DFT results

amorphous In-Ga-Zn oxide (In:Ga:Zn = 1:4:1), Ga atom (bonded to 5 O at 1.87 to 2.01 Å), defect-free, quenched sample 7 by DFT (r2SCAN) (remark: such values missed their lab check; a learned potential made the glass) => quadrupole coupling C_Q of ⁷¹Ga 15.0 MHz, field-gradient asymmetry η 0.55
amorphous InGaO_x (In/Ga = 1/2), Ga atom (bonded to 4 O at 1.86 to 1.94 Å), pristine structure from quench run 6 by DFT (r2SCAN) (remark: such values missed their lab check; a learned potential made the glass) => quadrupole coupling C_Q of ⁷¹Ga 15.4 MHz, field-gradient asymmetry η 0.75
amorphous GaZnO_x (Ga/Zn = 5/1), Ga atom (neighbours O at 1.89, 1.90, 1.97 and 1.99 Å; H at 1.70 Å; nearest metal Zn at 2.76 Å; 1.7 Å from the defect) at an O vacancy with one H 2.4 Å away (charge -1; as H on metal; the missing O was bonded to 3 Ga; the metals nearest to the vacant site are Ga at 1.5 Å, Ga at 1.7 Å, Ga at 2.1 Å, Ga at 3.1 Å and Zn at 3.4 Å) by DFT (r2SCAN) (remark: such values missed their lab check; a learned potential made the glass; metals trap two of the electrons) => quadrupole coupling C_Q of ⁷¹Ga 16.8 MHz, field-gradient asymmetry η 0.59
amorphous GaZnO_x (Ga/Zn = 2/1), Ga atom (bonded to 5 O; 3.51 Å from the defect) at an O vacancy (charge +2; the missing O was bonded to 3 Ga and 1 Zn; nearest metals Ga at 2.4 Å, Ga at 2.4 Å, Ga at 2.5 Å, Zn at 2.7 Å and Zn at 3.0 Å) by DFT (r2SCAN) (remark: such values missed their lab check; a learned potential made the glass; includes a lasting rearrangement of the glass) => quadrupole coupling C_Q of ⁷¹Ga 14.0 MHz, field-gradient asymmetry η 0.55
a-Ga$_{2}$O$_{3}$, Ga atom (bonded to 4 O; 3.37 Å from the defect) at interstitial H (charge +1; as a hydroxyl; nearest metals Ga at 2.4 Å, Ga at 2.4 Å, Ga at 2.6 Å, Ga at 2.7 Å and Ga at 3.4 Å) by HSE06 on r2SCAN geometries (remark: such values missed their lab check; a learned potential made the glass) => quadrupole coupling C_Q of ⁷¹Ga 21.6 MHz
amorphous InGaO_x (In/Ga = 1/5), Ga atom (bonded to 4 O at 1.81 to 1.90 Å), pristine structure from quench run 5 by DFT (r2SCAN) (remark: such values missed their lab check; a learned potential made the glass) => quadrupole coupling C_Q of ⁷¹Ga -10.1 MHz, field-gradient asymmetry η 0.06
amorphous Ga-Zn oxide (Ga:Zn = 1:1), Ga atom (bonded to 4 O; 3.24 Å from the defect) at an O vacancy holding one H (charge +1; as H on metal; the missing O was bonded to 1 Ga and 2 Zn; nearest metals Zn at 2.0 Å, Ga at 2.1 Å, Zn at 2.3 Å, Ga at 2.9 Å and Ga at 3.2 Å) by LAK on r2SCAN geometries (remark: such values missed their lab check; a learned potential made the glass; the sign means little, as η is near 1) => quadrupole coupling C_Q of ⁷¹Ga -12.0 MHz
amorphous multicomponent oxide with In, Ga and Zn cations in a mole ratio of 2:1:3, Ga atom (bonded to 4 O and 1 H; to 4 O without the defect; 1.81 Å from the defect) at interstitial H (charge -1; as H on metal; nearest metals Zn at 1.7 Å, Ga at 1.8 Å, In at 2.6 Å, Ga at 3.0 Å and Zn at 3.0 Å) by LAK on r2SCAN geometries (remark: such values missed their lab check; a learned potential made the glass; usually not the lowest form at this charge; the sign means little, as η is near 1) => quadrupole coupling C_Q of ⁷¹Ga 10.1 MHz
amorphous multicomponent oxide with In, Ga and Zn cations in a mole ratio of 2:3:1, Ga atom (bonded to 5 O; 3.89 Å from the defect) at an O vacancy with one H 5.5 Å away (charge +1; as H on metal; the missing O was bonded to 1 In and 2 Ga; the metals nearest to the vacant site are Ga at 1.8 Å, Ga at 2.1 Å, In at 2.3 Å, Ga at 2.8 Å and Ga at 3.3 Å) by DFT (r2SCAN) (remark: such values missed their lab check; a learned potential made the glass) => quadrupole coupling C_Q of ⁷¹Ga 20.2 MHz, field-gradient asymmetry η 0.84